Crystal	Space group	Functional	Remark	ΔH_mix relative to Pb₂SSe (C2/m) and Sn₂SSe (C2/m) [meV per atom]
SnPb3S2Se2	Cm	B3PW91	doubtful: it includes the strain energy of another functional's geometry	0.761